NbPdCu4 [F-43m] by rev-vdW-DF2 → density of electronic states g(E) within roughly 0.4 eV on either side of the Fermi level 0.535 states/eV per atom
Ca8Sb5Te [I-4], Pb substituting for Sb (site 1 of 2), 1 in 10 by LAK (remark: doubtful: it includes the strain energy of another functional's geometry) → ΔE$_{sub}$ 1.4 eV
BeAg2SiSe4 [I-4] by HSE06 → V/N 22 Å³/atom
LaCoGe$_{2}$, thin (001)-oriented layer, about 8 Å thick by PBEsol → workfunction 4.0 eV
CsKS$_{2}$ [Imm2, orthorhombic] by PBEsol → Hill shear modulus 4.21 GPa, VRH Young's modulus 11.49 GPa, ν$_{H}$ 0.366, polycrystalline P-wave velocity 2.740 km/s, transverse sound velocity v$_{t}$ of the polycrystalline aggregate 1.261 km/s, Θ$_{D}$ (elastic) 126.9 K
triclinic CaGe$_{2}$O$_{5}$, Rh$_{\mathrm{Ge}}$ (site 1 of 3), 1 in 8 by r²SCAN → total spin moment per cell 1 μ_B, largest local spin magnetic moment μ$_{spin}$ 0.491 μ_B
MgNiSn$_{2}$ [Cmmm, orthorhombic], (1 0 0) surface plane, 4.6 Å film by LDA → workfunction 4.3 eV
1T-titanium disulphide [P$\bar{3}$m1, trigonal], Re$_{\mathrm{Ti}}$, 1 in 9 by optB88-vdW → theoretical HOMO-LUMO gap 0.000 eV